Compound	System	Theory	Remark	Result
substitutional Sn at the Nb site 3.3 Å below the Si-terminated NbSi2(10-12) surface	-	rev-vdW-DF2	this method missed its lab check on pure metals; metastable, as a structure with a displaced host atom lies lower	substitution energy (Sn taken from solid α-Sn, Nb returned to solid Nb) 4.09 eV; segregation energy (from the like site 4.1 Å deep, negative if this site is favored) -0.42 eV
[MoO2(C4H3O6)(OH)(H2O)]2- in aqueous media	octahedral, singlet, ligand bound by 1 alcohol O and 1 carboxyl O, protonated at alcohol O; ligand, in any protonation state: L-tartrate	ωB97M-V/SMD//B3LYP-D4 with 12 explicit outer waters	-	total intrinsic atomic orbital charge on the outer waters -0.38 e
amorphous mixed oxide of indium, gallium and zinc in the atomic proportions 2:2:1	O atom (bonded to 2 In and 1 Ga at 1.84 to 2.30 Å), undefected host, quenched structure no. 1	HSE06 on r2SCAN geometries	such values missed their lab check; a learned potential made the glass	quadrupole coupling C_Q of ¹⁷O 5.38 MHz
gas-phase ion-pair formation e⁻ + SnCl2(NHMe2) → SnCl2⁻ + HNMe2⁺ + e⁻	-	r2SCAN-D4//ωB97X-D3(BJ)	not checked against measurements	thermochemical threshold energy at 0 K 7.46 eV
gas-phase reaction Hf(CH3)2Cp2 + cyclo[NHSiH2NHSiH2] → Hf(cyclo[NSiH2NHSiH2])(CH3)Cp2 + CH4	second reactant: a molecular model of a silazane ring of two Si; surface modeled: silicon nitride	ωB97M-V//ωB97X-D3(BJ)	not checked against measurements; a structure keeps a stray imaginary mode	reaction enthalpy at 298 K -138.1 kJ/mol; Gibbs energy of reaction at 100 °C and 1 bar -123.8 kJ/mol; Gibbs energy of reaction at 200 °C and 1 bar -119.0 kJ/mol; Gibbs energy of reaction at 300 °C and 1 bar -114.0 kJ/mol; Gibbs energy of reaction at 400 °C and 1 bar -108.7 kJ/mol
free pair of neutral vanadium and cobalt atoms	lowest-energy electronic solution found, vs. two non-interacting atoms	scalar-relativistic LDA	not checked against measurements	interaction energy (1.1 Å apart) 25.86 eV; interaction energy (1.2 Å apart) 11.42 eV; interaction energy (1.3 Å apart) 3.286 eV; interaction energy (1.4 Å apart) -1.078 eV; interaction energy (1.5 Å apart) -3.275 eV; interaction energy (1.6 Å apart) -4.259 eV
rocksalt TaC	interstitial H (H_i) diffusion, path: the lowest for long-range travel	PBEsol	not checked against measurements	migration barrier 0.28 eV; migration volume (positive if pressure raises the barrier) -0.7 Å³; slope of the migration barrier with tensile biaxial strain in the (001) plane 25 meV/%; slope of the migration barrier with tensile strain under uniaxial stress along [100] 11 meV/%
intermediate in the aqueous cleavage of the Si-O bond of Si(OH)3-OH by NH2O⁻	3 further explicit waters, etchant at 1 mol/L, associative path; at this point: adduct	ωB97M-V/SMD//B3LYP-D4	-	Si-O Wiberg bond order (bond to the leaving group) 0.59; intrinsic atomic orbital charge on the central Si 1.85 e; intrinsic atomic orbital charge on the leaving O -0.97 e